Simulation summary

formula; space group; method; remark; net spin moment [μB per atom]
PdK2H4; I4/mmm, no. 139; rev-vdW-DF2; -; 0.0
Rb2In3; I4/mmm; r²SCAN+rVV10; -; 0.0
PdNa2Cl4; Cmmm, no. 65; r²SCAN+rVV10; -; 0.0
Zn2Ca; P6/mmm, no. 191; DFT (PBEsol); -; 0.0
LaCo2NiB2; Cmmm; r2SCAN meta-GGA; -; 0.0
SnNiY; P-62m, no. 189; r2SCAN meta-GGA; -; 0.0
SbSeBr; P3m1, no. 156; r²SCAN+rVV10; -; 0.0
InNb4Ti; Cmmm, no. 65; DFT (PBEsol); -; 0.0
TiCu2Tl2Te4; C222, no. 21; r²SCAN+rVV10; -; 0.0
LiCu2As; Fm-3m; DFT (PBEsol); -; 0.0
cubic ZrBaO3; -; HSE06 hybrid DFT; -; 0.0
ScTiIr5P2; P4/mmm; r2SCAN meta-GGA; -; 0.0
Mg3CuO4; Cmmm, no. 65; r2SCAN meta-GGA; -; 0.0
Li2Ni3P; P-3m1; DFT (PBE); -; 0.0
KCd6P7O24; P21/m, no. 11; r2SCAN meta-GGA; -; 0.0
K2BH4Cl; P-4m2, no. 115; r²SCAN+rVV10; -; 0.0
KBi(CO3)2; R-3; r2SCAN meta-GGA; -; 0.0
Rh9Ti; P4/m, no. 83; r2SCAN meta-GGA; -; 0.0
Be2RuTi; Fm-3m, no. 225; DFT (PBE); -; 0.0
ScHO; R-3m, no. 166; r2SCAN meta-GGA; -; 0.0
MgLiN; Pnma, no. 62; r2SCAN meta-GGA; -; 0.0
Li10Ni2Mn3O15; C2/m; r²SCAN+U; the magnetic order is undecided; 0.3
In2CaS4; I-4, no. 82; r2SCAN meta-GGA; -; 0.0
IrRhI4Cl2; C2, no. 5; r²SCAN+rVV10; -; 0.0